DFT results

When ZrTi7Ni5 in Imm2 is calculated with r2SCAN, the spin polarisation at Fermi level is -5 %.

When TbMnSi in Pnma is calculated with r2SCAN, the interband ε2 (3 eV) is 10 and the interband ε2 (5 eV) is 9.0.

We ran r2SCAN on Y2BiO2 in I4/mmm and found that its states at the Fermi level per eV per atom of its element (Y 4d) is 0.053, its states at the Fermi level per eV per atom of its element (Bi 6s) is 0.015, its states at the Fermi level per eV per atom of its element (Bi 6p) is 0.42 and its states at the Fermi level per eV per atom of its element (O 2p) is 0.009.

We ran r2SCAN on Pt9Cu2Zn in P4/mmm and found that its reflectance (450 nm) is 67 %, its reflectance (550 nm) is 70 %, its reflectance (633 nm) is 74 % and its reflectance (650 nm) is 74 %.